Formula  Case  Functional  Remark  Triplet energy relative to the quintet (without ZPE) [eV]
gaseous Nb(SH)  name: (sulfanyl)niobium  ωB97M-V//ωB97X-D3(BJ)  the triplet is spin-contaminated, so the true gap may differ much  0.52
gaseous ReH3  name: rhenium trihydride  ωB97M-V//ωB97X-D3(BJ)  a ground state's spin is unsure  0.09
gaseous CoOI2⁻  quintet, anion of: diiodooxocobalt  B2GP-PLYP-D3(BJ)//ωB97X-D3(BJ)  the triplet is spin-contaminated, so the true gap may differ much  1.17
gaseous MoF3⁻  quintet, anion of: molybdenum trifluoride  B2GP-PLYP-D3(BJ)//ωB97X-D3(BJ)  a ground state's spin is unsure  0.10
gaseous CoBr3  name: cobalt tribromide  ωB97M-V//ωB97X-D3(BJ)  the triplet is spin-contaminated, so the true gap may differ much  0.25
gaseous ReF2⁺  quintet, cation of: rhenium difluoride  PBE0-D3(BJ)//ωB97X-D3(BJ)  -  0.72
gaseous Nb(NEt2)  name: (diethylamido)niobium  PBE0-D3(BJ)//ωB97X-D3(BJ)  the triplet is spin-contaminated, so the true gap may differ much  0.59
gaseous RuCl(NH2)  name: amidochlororuthenium  r²SCAN-D4//ωB97X-D3(BJ)  -  0.40
gaseous MoMe(CO)⁻  quintet, anion of: carbonyl(methyl)molybdenum  r²SCAN-D4//ωB97X-D3(BJ)  a ground state's spin is unsure  -0.03
gaseous CoF(NH2)⁺  quintet, cation of: amidofluorocobalt  r²SCAN-D4//ωB97X-D3(BJ)  the triplet is spin-contaminated, so the true gap may differ much; a ground state's spin is unsure  0.23
gaseous WCl(NH2)  name: amidochlorotungsten  PBE0-D3(BJ)//ωB97X-D3(BJ)  a ground state's spin is unsure  0.51
gaseous V(OMe)  name: methoxovanadium  r²SCAN-D4//ωB97X-D3(BJ)  the triplet is spin-contaminated, so the true gap may differ much  0.74
gaseous WBr2  name: tungsten dibromide  B2GP-PLYP-D3(BJ)//ωB97X-D3(BJ)  -  0.26
gaseous FeH2(CO)  name: carbonyldihydridoiron  PBE0-D3(BJ)//ωB97X-D3(BJ)  a ground state's spin is unsure  0.10
gaseous NiO2  name: nickel dioxide  PBE0-D3(BJ)//ωB97X-D3(BJ)  the triplet is spin-contaminated, so the true gap may differ much; a ground state's spin is unsure  0.00
gaseous WCl2Br⁻  quintet, anion of: bromodichlorotungsten  PBE0-D3(BJ)//ωB97X-D3(BJ)  the triplet is spin-contaminated, so the true gap may differ much  0.61